Computed values

* Te7Br2 (C2/m): rev-vdW-DF2 cell volume per atom 33 Å³/atom
* Ti2V4H13 (Amm2): DFT-PBEsol formation enthalpy -0.4 eV atom⁻¹
* potassium azide (KN3) (Pnnm): PBE0 calculated energy band gap 6.5 eV
* Cs2CrCl4 (Cmce): PBE+U (remark: the magnetic order is undecided) largest atomic magnetic moment 3.47 μB, saturation magnetization 0.19 T, energy of the lowest non-ferromagnetic order relative to the ferromagnetic state 0.0 meV per magnetic atom
* KLiS2O7 (P1): DFT-HSE06 calculated energy band gap 7.5 eV
* CuNiF4 (I41md): DFT-r2SCAN largest atomic magnetic moment 1.69 μB, saturation magnetization 0.00 T, energy of the lowest non-ferromagnetic order relative to the ferromagnetic state -30 meV per magnetic atom
* CaMnBr4 (Fdd2): r2SCAN+U crystal density 3.83 g/cm^3, decomposition energy ΔEd (compound minus competing phases) 40 meV per atom
* PbCdMo2O8 (I-4): r2SCANh formation enthalpy -1.9 eV atom⁻¹
* Lu3Pt5Al6 (R-3m): DFT-r2SCAN magnetic moment per atom 0.0 μ_B/atom
* Pb2HfO4 (C2/c): DFT-PBE cell volume per atom 20 Å³/atom
* Cs2KMnF6 (I4/mmm): r2SCAN+U+rVV10 crystal density 4.37 g/cm^3, decomposition energy ΔEd (compound minus competing phases) -39 meV per atom [lab value: density 4.25 g/cm³ (powder, X-ray diffraction)]
* CsPdF3 (R-3m): DFT-HSE06 calculated energy band gap 3.8 eV